Crystal, Case, Functional, Remark, Core-level Cl 2p3/2 binding-energy shift (relative to Cl bonded to Si in gaseous Si2Cl6) [eV]
"HfO₂(001) (monoclinic, clean surface)", "Cl atom (bonded to Si, and to Hf of the surface) of intact adsorbed Si2Cl6, areal coverage of 0.95 per square nanometer", PBEsol ΔSCF on r²SCAN+rVV10 geometries, "not checked against measurements; the surface is metastable, as it has a lower form; at best metastable, as a reacted form is lower", -1.24